First-principles data

Crystal, Symmetry, System, expt., Functional, Remark, Result
orthorhombic Sb4N6Se, Pnnm, -, -, LAK, -, directionally averaged hole effective mass (harmonic mean) 1.958 m0
monoclinic PbGeGa2F10, C2, -, -, PBEsol+D3(BJ), doubtful, directionally averaged hole effective mass (harmonic mean) 5.464 m0
C28H12F4N4O2S2, P-1, at 4 GPa, -, rVV10, doubtful: the gap is so narrow that the bands may be inverted, directionally averaged hole effective mass (harmonic mean) 0.787 m0
rhombohedral ZnTe, R3m, -, "ZnTe (F-43m): shear modulus = 23.5 GPa; ZnTe (phase not stated): hole mass = 0.6 m_e (weighted average); ZnTe (zincblende, F-43m): Young's modulus = 64 GPa (isotropic polycrystal average)", r²SCAN, -, directionally averaged hole effective mass (harmonic mean) 0.276 m0; shear modulus (VRH average) 24.95 GPa; Young's modulus E in the Hill approximation 64.08 GPa; c11 85.63 GPa; c12 35.68 GPa
orthorhombic InAlBP3, Imm2, -, -, BLYP, -, directionally averaged hole effective mass (harmonic mean) 0.277 m0
rhombohedral CdIn2SiO6, R3, "R3 configuration, 62% heteroatomic pairs", -, GGA-PBEsol, doubtful, directionally averaged hole effective mass (harmonic mean) 2.505 m0
rhombohedral RbCrSe2, R-3m, -, -, r²SCAN, -, directionally averaged hole effective mass (harmonic mean) 0.730 m0; maximum local spin moment 2.965 μB
β-berlinite (AlPO4), -, -2% equibiaxial strain in (0001), -, GGA-PBEsol, doubtful, directionally averaged hole effective mass (harmonic mean) 2.531 m0
monoclinic Cd3Be2STe4, Cm, +4.5% shear deformation between [010] and [100], -, r²SCAN, -, directionally averaged hole effective mass (harmonic mean) 0.320 m0; strain energy Es 2.872 meV per atom; stress in shear 0.740 GPa
HfP2O6F2, P-3m1, -, -, r2SCAN+D3(BJ), doubtful, directionally averaged hole effective mass (harmonic mean) 2.144 m0
monoclinic ScInGaAlAs4, Pm, external pressure of 2 GPa, -, r²SCAN, -, directionally averaged hole effective mass (harmonic mean) 0.196 m0
Mg2GeO4, Imma, -, -, GGA-PBEsol, doubtful, directionally averaged hole effective mass (harmonic mean) 2.384 m0
monoclinic RuO4, C2/c, +1% equibiaxial strain in (001), -, LDA, -, directionally averaged hole effective mass (harmonic mean) 1.929 m0; strain energy Es 0.411 meV per atom; average in-plane stress (tensile positive) 0.474 GPa
orthorhombic Cs2Cu2ZrTe4, C222, -, -, WC, -, directionally averaged hole effective mass (harmonic mean) 0.841 m0
monoclinic C4H8N2O3, P21, external pressure of 2 GPa, -, vdW-DF3-opt1, -, directionally averaged hole effective mass (harmonic mean) 2.281 m0
trigonal BaGe2Te3, P-3m1, same cell size and shape as BaSn2Te3, -, HSE06, doubtful, directionally averaged hole effective mass (harmonic mean) 0.588 m0
orthorhombic Sn2MgO3, Pmn21, -, -, SCAN, -, directionally averaged hole effective mass (harmonic mean) 0.488 m0
2H-SrNiO3, -, +1.5% [1-100] uniaxial strain, -, r2SCAN+rVV10, doubtful, directionally averaged hole effective mass (harmonic mean) 3.703 m0
C2H9N4O4As, Cc, on the lattice of C2H9N4O4P, -, rVV10, doubtful, directionally averaged hole effective mass (harmonic mean) 4.091 m0
cubic CO2, Pa-3, -, -, r2SCAN+D3(BJ), doubtful, directionally averaged hole effective mass (harmonic mean) 4.271 m0
trigonal Li3AcAs2, P-3m1, -, -, WC, -, directionally averaged hole effective mass (harmonic mean) 0.353 m0
tetragonal ordered In0.2Al0.8P0.8As0.2, I-4, -, -, LDA, -, directionally averaged hole effective mass (harmonic mean) 0.296 m0
Li2HgGeTe2S2, C2, -, -, r²SCAN, doubtful, directionally averaged hole effective mass (harmonic mean) 0.379 m0
rhombohedral PAt3, R-3, -, -, r2SCAN+D3(BJ), -, directionally averaged hole effective mass (harmonic mean) 1.586 m0; shear modulus (VRH average) 6.29 GPa; Young's modulus E in the Hill approximation 15.22 GPa; c11 22.47 GPa; c12 5.59 GPa
CsSbTe2, R3m, +3.6% shear strain between [0001] and [11-20], -, HSE06, doubtful, directionally averaged hole effective mass (harmonic mean) 1.268 m0
6H-Ba4Ta2O9, P63/m, external pressure of 12 GPa, -, GGA-PBEsol, doubtful, directionally averaged hole effective mass (harmonic mean) 2.020 m0
Mg2HgCdTe4, P3m1, -, -, mBEEF, -, directionally averaged hole effective mass (harmonic mean) 0.200 m0; median optical transition energy 4.582 eV
orthorhombic SrGaBO4, Pnma, -, -, GGA-PBEsol, -, directionally averaged hole effective mass (harmonic mean) 1.937 m0
triclinic C18H10Cl2O2Se2, P-1, external pressure of 1 GPa, -, r2SCAN+D3(BJ), doubtful, directionally averaged hole effective mass (harmonic mean) 4.903 m0
orthorhombic LaInHgS3, Cmcm, +0.5% [100] uniaxial strain, -, r²SCAN, -, directionally averaged hole effective mass (harmonic mean) 0.495 m0; strain energy Es 0.052 meV per atom; applied uniaxial stress (σ > 0 for tension) 0.149 GPa
triclinic C20H17N3O3, P1, -, -, mTASK, doubtful, directionally averaged hole effective mass (harmonic mean) 7.555 m0
Pb2Hg2SSe3, P3m1, -, -, r²SCAN, -, directionally averaged hole effective mass (harmonic mean) 0.300 m0